| crystal | symmetry | case | method | remark | result |
|---|---|---|---|---|---|
| Cl on O's site in amorphous In-Ga-Zn oxide (In:Ga:Zn = 1:1:2) | - | at an O site originally bonded to Zn at 1.97 Å, In at 2.12 Å, In at 2.17 Å, In at 2.30 Å | r²SCAN | a learned potential made the glass; not checked against measurements; one site in one model; includes a lasting rearrangement of the glass | reaction energy of filling the O vacancy (negative if favourable) (from ½Cl2, charge 0 when empty and +1 when filled, Fermi level at the conduction band minimum) -1.83 eV; reaction energy of filling the O vacancy (negative if favourable) (from ½Cl2, charge +2 when empty and +1 when filled, Fermi level at the conduction band minimum) -1.20 eV |
| alpha-quartz silicon(IV) oxide | - | Va(O), total spin moment of 0 μB in the 0 charge state and 1 μB in the -1 charge state | r²SCAN | the same atoms are lower as another defect; one charge would lose its carrier to a band; such energies were too low in their lab check | vertical photoionization energy (electron release from charge -1) 1.72 eV; vertical emission energy if radiative (hole capture at charge -1) 4.89 eV |
| reaction [RuF5]2(g) + 11/2 SiH3N(CH3)2(g) → Ru2Si3(s) + 5/2 SiF4(g) + 11/2 CH3NCH2(g) + 11 H2(g) | - | - | rev-vdW-DF2 | this method missed its lab check, putting depositions too far uphill | electronic reaction energy -15.26 eV; reaction free energy with each gas at 1 bar (200 °C) -23.69 eV; reaction free energy with each gas at 1 bar (300 °C) -25.17 eV; reaction free energy with each gas at 1 bar (400 °C) -26.67 eV |
| bare TiN(100) surface | - | reaction TiCl4 → TiCl3* + Cl* at a full inhibitor layer of bis(dimethylamino)dimethylsilane (bound by SiMe2(NMe2)2 → SiC4H12N* + C2H6N*; 1.1 per nm²), 1.78 nm² supercell, gas pressure 10 Pa | transition-state theory on rev-vdW-DF2//r²SCAN+rVV10 | not checked against measurements; with estimated vibrations | Arrhenius activation energy of the reaction from the adsorbed state (250 °C) 0.33 eV; log10 of the rate constant of the reaction from the adsorbed state in s⁻¹ (250 °C) 9.9; log10 of the reverse rate constant in s⁻¹ (250 °C) 8.2; log10 of the forward rate per site in s⁻¹, ignoring the reverse reaction (250 °C) 4.2 |
| c-elemental silicon | - | Ti(i), charge +2, spin 1, about C3v symmetry, nucleus: Si with 4 Si at 2.35 to 2.42 Å and 1 Ti at 2.81 Å, 2.81 Å from the atom with the most spin, mean of 3 alike | PBEsol on HSE06 geometries | - | net spin on the atom (in its Voronoi cell) 0.088 electrons |
| RuAl bicrystal (CsCl structure type) with Al atoms replaced by Cu at its Σ9 (221)[1-10] symmetric tilt boundary | - | 1.25 solute atoms/nm² | LAK + Landauer transport | the same calculation in r2SCAN missed its lab check on pure metals' clean boundaries; may not be converged | specific resistance added to the clean boundary's 0.097 fΩ m²; specific resistance 0.998 fΩ m²; mean electron reflection probability 57.9 %; Landauer conductance per area 0.5798 ×10¹⁵ S/m² |
| monoclinic hafnium zirconate (HfZrO4) | Pc, no. 7 | N(i), polar o-phase, (001) planes stacked Hf/Zr/Hf/Zr, q = -3, O site with 2 × d(Zr–O) of 2.04–2.16 Å and 1 × d(Hf–O) of 2.13 Å | r²SCAN | such values missed their lab check, which had only other elements; metastable, as the same atoms form a lower defect | initial-state Zr 3d binding-energy shift from the perfect crystal (one atom 1.8 Å from the defect's centre, the lower in value of 2 sorts there) -0.72 eV; initial-state Zr 3d binding-energy shift from the perfect crystal (one atom 1.8 Å from the defect's centre, the higher in value of 2 sorts there) -0.62 eV; initial-state Zr 3d binding-energy shift from the perfect crystal (one atom 3.3 Å from the defect's centre) -0.34 eV |
| Ca+V co-substituted AlN in the zinc blende structure (cation site fractions: Ca 4.17%, V 2.08%) | - | cell and ions relaxed to zero stress, single Al45Ca2VN48 SQS cell | GGA-PBEsol | not checked against measurements | energy relative to the wurtzite phase 60.7 meV per formula unit |
| neutral Be atom interacting with a neutral As atom in vacuum | - | lowest-energy electronic solution found, vs. two non-interacting atoms | scalar-relativistic r²SCAN | not checked against measurements | interaction energy (0.35 Å apart) 773.4 eV; interaction energy (0.4 Å apart) 565.6 eV; interaction energy (0.45 Å apart) 417.8 eV; interaction energy (0.5 Å apart) 309.4 eV; interaction energy (0.6 Å apart) 174.0 eV; interaction energy (0.7 Å apart) 103.2 eV |
| [Mn(C2H7NO)(H2O)4]²⁺ in aqueous solution | - | octahedral, sextet, ligand bound by 1 alcohol OH and 1 amine N, protonated at coordinated alcohol O; ligand, in any protonation state: ethanolamine | B3LYP-D4/C-PCM with no outer waters | - | O-H bond length of the most positive H 0.971 Å; zero-point energy 515.2 kJ/mol; coordination number of Mn 6 |
| wurtzite gallium mononitride | P63mc, no. 186 | W(i), spin state with total moment 1 μB for defect charge +3 and 2 μB for defect charge +2, metastable form of the defect at charge +3 | HISS | such values missed their lab check | relaxation energy (charge +3, from the geometry of charge +2) 0.64 eV; Huang Rhys factor (charge +3, from the geometry of charge +2) 15; effective phonon energy (charge +3, along the +3/+2 configuration coordinate) 36 meV; relaxation energy (charge +2, from the geometry of charge +3) 0.74 eV; Huang Rhys factor (charge +2, from the geometry of charge +3) 18; effective phonon energy (charge +2, along the +3/+2 configuration coordinate) 37 meV |
| tetragonal (P42/nmc) ZrO2:La with La at a cation-site fraction of 6.25% and compensating V_O at an O-site fraction of 1.56% | - | in-plane lattice fixed to the polar phase's (111) plane at 0% biaxial strain, most stable orientation of this phase, one Zr30La2O63 special quasirandom structure | r²SCAN+rVV10 | - | volume per cation site 34.42 Å³; mean in-plane stress (positive if tensile) 1.3 GPa |
| gaseous SbH2(SiMe3) | - | - | PBE0-D3(BJ) | - | Sb-H distance (centre to ligand) 1.710 Å; Sb-Si distance (centre to ligand) 2.587 Å; intrinsic atomic orbital charge on the central Sb 0.09 e; Bader charge on the central Sb 0.47 e |
| neutral P atom interacting with a neutral Sr atom in vacuum | - | lowest electronic state found, positive when Sr carries the partial positive charge | scalar-relativistic r²SCAN | - | dipole moment (0.2 Å apart) 0.69 D; dipole moment (0.25 Å apart) -1.23 D; dipole moment (0.3 Å apart) -0.25 D; dipole moment (0.35 Å apart) 0.05 D; dipole moment (0.4 Å apart) 0.49 D; dipole moment (0.45 Å apart) 0.60 D |
| ligand exchange [Zn(H2O)6]²⁺ + NO2⁻ ⇄ [Zn(NO2)(H2O)4]⁺ + 2 H2O in aqueous medium | - | ligand, in any protonation state: nitrite | r²SCAN-D4/SMD//B3LYP-D4 with 12 explicit outer waters | the same calculation in ωB97M-V/SMD missed its lab check; the method's mean absolute error on like measurements is 1.9 log units | log10 of the binding constant at 25 °C 4.1 |
| CrB-type strontium monosilicide | - | r2SCAN-relaxed structure, c < a < b | r²SCAN with spin–orbit coupling + Boltzmann transport with a constant mean free path | the same calculation in r2SCAN missed its lab check; the mean Hall coefficient's sign depends on the scattering that is assumed; so anisotropic that a polycrystal's value can lie far from the mean | ordinary weak-field Hall coefficient at 295 K (negative if electron-like) (field along a) -19.8 ×10⁻¹⁰ m³/C; ordinary weak-field Hall coefficient at 295 K (negative if electron-like) (field along b) 15.5 ×10⁻¹⁰ m³/C; ordinary weak-field Hall coefficient at 295 K (negative if electron-like) (field along c) -6.94 ×10⁻¹⁰ m³/C; ordinary weak-field Hall coefficient at 295 K (negative if electron-like) (averaged over directions) -3.73 ×10⁻¹⁰ m³/C |
| amorphous Al2O3 with 7.2 OH per nm² | - | reaction O-H* + MoCl5 → O-MoCl4* + HCl at a full inhibitor layer of hexafluoroacetylacetone (enol) (bound by Hhfac + OH* → C5HO2F6* + H2O; 2.7 per nm²), 1.11 nm² cell, gas at 10 Pa | transition-state theory on optB88-vdW//r²SCAN+rVV10 | not checked against measurements; one patch of a glass that a learned potential made; the slab has a lower form; with estimated vibrations | log10 of the net rate per site in s⁻¹, ignoring competing reactions (250 °C) -20.6; log10 of the net rate per site in s⁻¹, ignoring competing reactions (400 °C) -16.5; log10 of the net rate per site in s⁻¹, ignoring competing reactions (550 °C) -13.9 |
| unsupported (101) nanosheet comprising 6 cationic layers of t-HfO2 (P42/nmc) | - | orientation referred to a 3.6 Å × 3.6 Å × 5.2 Å cell, uncovered faces, each 45 Å² cell containing 2 Sm in place of central-layer Hf plus 1 O vacancy | one-shot HSE06 on r²SCAN+rVV10 orbitals and geometries | not checked against measurements; the doped film is only metastable; the k-mesh can miss a band edge; 4f levels left out | ionisation energy (face with the higher vacuum level) 7.90 eV; ionisation energy (face with the lower vacuum level) 7.45 eV; electron affinity (face with the higher vacuum level) 2.51 eV; electron affinity (face with the lower vacuum level) 2.06 eV; computed band gap (counting any surface states) 5.39 eV |
| In(OH)2(H2O)–NHIn(OH)2(H2O) + H3O⁺(aq) (In–N acid hydrolysis, InN cluster model) | - | 3 extra explicit H2O, [etchant] = 1 M, hydrolysis pathway | r²SCAN-D4/SMD//B3LYP-D4 | this method missed its lab check; the change with temperature is unreliable; the metal has fewer neighbors than in many solids, so may react far more easily than its film; the metal may hold too few waters; ωB97M-V's barriers on metals are below measured ones; forms with a further bridge, which can be much lower, were left out | log10 of the Eyring rate per bond in s⁻¹ (80 °C, 1 mol/L of etchant) 2.0; log10 of the Eyring rate per bond in s⁻¹ (160 °C, 1 mol/L of etchant) 3.9 |
| 6-layer WS2 slab with the stacking sequence AbA BcB CaC AbA BcB CaC | - | stacking order: bottom → top, anions: uppercase | rev-vdW-DF2 with spin-orbit coupling | not checked against measurements | valence band maximum relative to the vacuum above (at Γ) -5.448 eV; share of the valence band maximum on layer 1 from the bottom 0.00 %; share of the valence band maximum on layer 2 from the bottom 2 %; share of the valence band maximum on layer 3 from the bottom 9 %; share of the valence band maximum on layer 4 from the bottom 29 %; share of the valence band maximum on layer 5 from the bottom 44 % |
| V_O near the a-Al2O3/a-In3GaZn2O8 interface | - | mixed Ga/Zn coordination (2 Ga, 1 Zn), 2.3 Å inside a-In3GaZn2O8 from interface 1 | TASK | one site in one model; one charge is only metastable; the glass itself may hold the carrier; includes a wider rearrangement of the stack; not converged with the cell's size; a lower structure may be missing; the same calculation in HSE06 missed its lab check | transition level above valence band of amorphous In3GaZn2O8 (+2/+1) 2.93 eV; transition level above valence band of amorphous In3GaZn2O8 (+2/0) 2.12 eV |
| wurtzite ZnO with Sr on 4.17% of the cation sites | - | stress-free, one quasi-random Zn46Sr2O48 cell, single domain | r²SCAN+rVV10 | this method missed its lab check | piezoelectric constant d33 14.5 pm/V; piezoelectric constant d31 -7.1 pm/V; piezoelectric constant d15 -15.4 pm/V; piezoelectric constant d33,f of a clamped film (along c) 6.60 pm/V |
| zinc blende GeSi | F-43m, no. 216 | P(Ge), ordered cell, defect charge +1, defect density 1e20 cm⁻³, scattering by free carriers not included | PBEsol (partly with r²SCAN force constants) + T-matrix and Boltzmann transport | the same calculation in r2SCAN missed its lab check on dopants that give free carriers; the real, disordered material conducts heat much less well | lattice thermal conductivity at 300 K (with only the defect's mass change) 83.8 W/(m K); lattice thermal conductivity at 300 K (with only the defect's force-constant change) 98.8 W/(m K) |
| Ta(110) with 3.3 Cl per nm² on its terrace | - | etch step *TaCl4 + *Cl → TaCl5(g) (the Ta is an adatom, and takes Cl from the terrace), 1.23 nm² cell | r²SCAN+rVV10 | - | zero-point correction to the reaction energy (to the separated products) -0.01 eV |
| a vacancy of O at the 180° domain wall on (100) in tetragonal PbTiO3 | - | with a and b clamped to SrTiO3, charge +2, defect at (0.5, 0.5, 0) of the non-polar parent's cell, one defect per 145 Å² of wall | LDA on r²SCAN+rVV10 geometries | not checked against measurements; uncorrected for its images' field, which can attract the wall | binding energy to the wall (positive if they attract) 0.324 eV; size of its energy difference between the two domains 0.000 eV |
| wurtzite AlN with Y on 25% of the cation sites | - | stress-free, one quasi-random Al36Y12N48 cell, uniform polarization reversal through the layered hexagonal structure | r²SCAN+rVV10 | not checked against measurements | switching barrier 234.2 meV per formula unit; energy of the reversed state relative to the start, with the dopants left in place 10.8 meV per formula unit |
| the gas-phase dissociative electron attachment e⁻ + MgCp(NCO) → MgCp + NCO⁻ | - | - | r²SCAN-D4//ωB97X-D3(BJ) | not checked against measurements | thermochemical threshold energy at 0 K 1.35 eV |
| inward diffusion of N at the Si-terminated hexagonal MoSi2(10-11) surface | - | 1.4 N atoms/nm², from its most stable site on the surface to that up to 2.15 Å deep | rev-vdW-DF2 + harmonic transition-state theory | not checked against measurements | log10 of the rate constant in s⁻¹ (200 °C) 0.4; log10 of the rate constant in s⁻¹ (300 °C) 2.7; log10 of the rate constant in s⁻¹ (400 °C) 4.2 |
| Si (Fd-3m) doped with 1.85 at.% substitutional Bi (9.2×10²⁰ cm⁻³) | - | neutral dopants in a periodic supercell, undoped r2SCAN lattice parameters, without SOC | LAK on r²SCAN geometries | not checked against measurements | shift of the valence band edge on doping (aligned at the host's cores) -0.014 eV; spectral weight kept by the valence band edge 98 %; share of the valence band edge on Bi 5.0 %; shift of the conduction band edge on doping (aligned at the host's cores) -0.093 eV; spectral weight kept by the conduction band edge 91 %; share of the conduction band edge on Bi 6.0 % |
| gas-phase dissociative ionization e⁻ + Si(nPr)Cl3 → SiCl3⁺ + nPr + 2 e⁻ | - | - | PBE0-D3(BJ)//ωB97X-D3(BJ) | not checked against measurements | thermochemical threshold energy at 0 K 11.68 eV |
| gas-phase reaction MoO2(NH2)2 → MoO2(NH2) + NH2 | - | - | PBE0-D3(BJ) | not checked against measurements | bond dissociation enthalpy at 298 K 366.8 kJ/mol; reaction entropy at 298 K and 1 bar 169 J/(mol K) |
| gaseous SiH3(OCH2CF3)⁻ | - | doublet, anion of: (2,2,2-trifluoroethoxy)silane | ωB97X-D3(BJ) | the ion is at best metastable | shortest Si-H distance (center to ligand) 1.503 Å; longest Si-H distance (center to ligand) 1.572 Å; Si-O distance 1.826 Å; smallest H-Si-H angle 96 degrees; largest H-Si-H angle 110 degrees; smallest H-Si-O angle 91 degrees |